First-principles data

1. AgZn$_2$AlS$_4$ (I$\bar{4}$2m, no. 121): DFT-HSE06 theoretical min. direct gap 3.09 eV
2. ordered AgGa$_{0.5}$Al$_{0.5}$Te$_2$ (I$\bar{4}$, no. 82): DFT-HSE06 theoretical min. direct gap 1.64 eV, theoretical band gap including spin-orbit coupling 1.42 eV
3. BeGeAs$_2$ (I$\bar{4}$2d, no. 122): DFT-HSE06 theoretical min. direct gap 1.69 eV
4. Ba2GeO4 (Pna21): DFT-HSE06 theoretical min. direct gap 5.99 eV
5. SrNi$_2$(AsO$_4$)$_2$ (R$\bar{3}$, no. 148): r2SCAN+U+rVV10 theoretical min. direct gap 3.69 eV, theoretical band gap including spin-orbit coupling 3.69 eV
6. KZrS$_2$F (P2$_1$/m, no. 11): DFT-HSE06 theoretical min. direct gap 2.59 eV, theoretical band gap including spin-orbit coupling 2.57 eV
7. PbTm₂S₄ (Pnma): DFT-HSE06 (remark: 4f levels left out) theoretical min. direct gap 3.17 eV, theoretical band gap including spin-orbit coupling 2.69 eV
8. Mg$_2$ZnO$_3$ (Immm, no. 71): DFT-HSE06 theoretical min. direct gap 5.38 eV, ρ 4.75 g cm⁻³, energy relative to the most stable decomposition products 40 meV per atom
9. CaBi$_2$Te$_4$ (R$\bar{3}$m, no. 166): HSE06+D3 theoretical min. direct gap 1.09 eV, theoretical band gap including spin-orbit coupling 0.12 eV, ρ 7.13 g cm⁻³, energy relative to the most stable decomposition products 28 meV per atom
10. CsSnTeSe$_2$ (P$\bar{1}$, no. 2): DFT-HSE06 theoretical min. direct gap 1.47 eV, theoretical band gap including spin-orbit coupling 1.15 eV
11. Gd3CuO6 (Ia-3): DFT-HSE06 theoretical min. direct gap 1.46 eV
12. CdSb4Se7 (C2/m): DFT-HSE06 theoretical min. direct gap 0.68 eV, theoretical band gap including spin-orbit coupling 0.55 eV